Calculated properties

An unsupported nanowire of diameter 0.58 nm with its axis along [100], made of orthorhombic titanium disilicide (space group Fddd, No. 70) (bulk lattice parameters ordered a < b < c, periodic unit Ti3Si6 with 9 atoms) was studied in r²SCAN (remark: not checked against measurements; partly reconstructed from the ideal cut; magnetic here, unlike the bulk, perhaps spuriously), where its formation energy per atom relative to the parent bulk crystal at 0 K equals 1.116 eV/atom and its excess energy normalized by the nominal surface area at 0 K equals 1.85 J/m2.
Within RPBE on rescaled r2SCAN geometries, an unsupported nanowire of diameter 0.61 nm with its axis along [110], made of cubic intermetallic PtAl (space group P213, No. 198) (Al7Pt7 per period, 14 atoms in total) (remark: not checked against measurements; partly reconstructed from the ideal cut) is found to have a formation energy per atom relative to the parent bulk crystal at 0 K of 0.907 eV/atom and an excess energy normalized by the nominal surface area at 0 K of 1.49 J/m2.
Within r²SCAN, a free-standing 1.66 nm diameter [100] nanowire of NiSi2 (space group Fm-3m) (90 atoms per repeat, as Ni30Si60) (remark: not checked against measurements) is found to have a formation energy per atom relative to the parent bulk crystal at 0 K of 0.280 eV/atom and an excess energy normalized by the nominal surface area at 0 K of 1.43 J/m2.
A freestanding 3.01 nm thick membrane with (111) surface orientation, made of cubic ruthenium monoaluminide (space group Pm-3m, No. 221) (35 atomic planes, top and bottom surfaces terminated by aluminum) was studied in PBEsol on rescaled r2SCAN geometries (remark: not checked against measurements), where its energy per atom relative to the bulk crystal at 0 K (excess atoms referenced to Al metal) equals 0.114 eV/atom and its surface energy per nominal area at 0 K (excess atoms referenced to Al metal) equals 2.09 J/m2.
Within PBEsol on rescaled r2SCAN geometries, an unsupported nanowire of diameter 0.96 nm with its axis along [100], made of cubic intermetallic IrAl (space group Pm-3m, No. 221) (Al8Ir8 per period, 16 atoms in total) (remark: not checked against measurements) is found to have a formation energy per atom relative to the parent bulk crystal at 0 K of 0.912 eV/atom and an excess energy normalized by the nominal surface area at 0 K of 2.61 J/m2.
Within RPBE on rescaled r2SCAN geometries, an unsupported nanowire of diameter 0.59 nm with its axis along [111], made of cubic aluminium (space group Fm-3m, No. 225) (12 atoms per period) (remark: not checked against measurements; partly reconstructed from the ideal cut) is found to have a formation energy per atom relative to the parent bulk crystal at 0 K of 0.633 eV/atom and an excess energy normalized by the nominal surface area at 0 K of 0.91 J/m2.
A free-standing 2.36 nm thick (111) film of Al3Sc (space group Pm-3m) (10 atomic layers) was studied in r²SCAN (remark: not checked against measurements), where its formation energy per atom relative to the parent bulk crystal at 0 K equals 0.122 eV/atom and its excess energy normalized by the nominal surface area at 0 K equals 1.35 J/m2.
An unsupported nanowire of diameter 0.95 nm with its axis along [110], made of tetragonal copper dialuminide (space group I4/mcm, No. 140) (Al28Cu14 per period, 42 atoms in total) was studied in PBEsol on rescaled r2SCAN geometries (remark: not checked against measurements), where its formation energy per atom relative to the parent bulk crystal at 0 K equals 0.556 eV/atom and its excess energy normalized by the nominal surface area at 0 K equals 1.47 J/m2.
A freestanding 4.04 nm thick membrane with (100) surface orientation, made of cubic iridium (space group Fm-3m, No. 225) (21 monolayers) was studied in RPBE on rescaled r2SCAN geometries (remark: not checked against measurements), where its formation energy per atom relative to the parent bulk crystal at 0 K equals 0.118 eV/atom and its excess energy normalized by the nominal surface area at 0 K equals 2.62 J/m2.
A free-standing 1.14 nm thick (110) film of Cu (space group Fm-3m) (9 atomic layers) was studied in r²SCAN (remark: not checked against measurements), where its formation energy per atom relative to the parent bulk crystal at 0 K equals 0.224 eV/atom and its excess energy normalized by the nominal surface area at 0 K equals 1.79 J/m2.
Within RPBE on rescaled r2SCAN geometries, a free-standing 3.09 nm thick (10-10) film of Os (space group P63/mmc) (26 atomic layers, both faces Os-terminated and cut 0.79 Å above the next layer) (remark: not checked against measurements) is found to have a formation energy per atom relative to the parent bulk crystal at 0 K of 0.184 eV/atom and an excess energy normalized by the nominal surface area at 0 K of 3.19 J/m2.
Within RPBE on rescaled r2SCAN geometries, an unsupported nanowire of diameter 0.85 nm with its axis along [111], made of cubic nickel monoaluminide (space group Pm-3m, No. 221) (Al12Ni12 per period, 24 atoms in total) (remark: not checked against measurements) is found to have a formation energy per atom relative to the parent bulk crystal at 0 K of 0.619 eV/atom and an excess energy normalized by the nominal surface area at 0 K of 1.73 J/m2.
Within PBEsol on rescaled r2SCAN geometries, a freestanding 0.83 nm thick membrane with (010) surface orientation, made of orthorhombic nickel monosilicide (space group Pnma, No. 62) (5 monolayers) (remark: not checked against measurements) is found to have a formation energy per atom relative to the parent bulk crystal at 0 K of 0.380 eV/atom and an excess energy normalized by the nominal surface area at 0 K of 2.15 J/m2.